According to r2SCAN ΔSCF on r2SCAN+rVV10 geometries, a C atom (bonded to O and 3 C; one of 4 alike) of intact adsorbed Hf(OtBu)4 on monoclinic HfO$_2$(-111) hydroxylated to 2.3 bridged and 2.3 terminal OH groups/nm² (adsorbed at a surface density of 0.57 × 10¹⁴ per cm²) (remark: its lab check passed, but had no case like this) has an E$_B$(C 1s) (adsorbate-free surface E$_{vac}$ = 0, calibrated to one experimental line) of 291.42 eV.
According to HSE06 ΔSCF on r2SCAN+rVV10 geometries, a C atom (in C12H21O5Ti; bonded to 3 C and Ti; C-C 1.46 to 1.53 Å, C-Ti 2.18 Å) of the adsorbed product of the step O-Ti(C5Me5)(OMe)2* + O3 → O-Ti(OMe)2(C5Me5O3)* (earlier: Ti(C5Me5)(OMe)3 binds at O-H and loses OMe as MeOH) on α-cristobalite SiO$_2$(101) with 4.9 Q³ silanols/nm² (adsorbed at a surface density of 0.61 × 10¹⁴ per cm²) (remark: its lab check passed, but had no case like this; the product may have lower forms) has an E$_B$(C 1s) (adsorbate-free surface E$_{vac}$ = 0, calibrated to one experimental line) of 289.67 eV.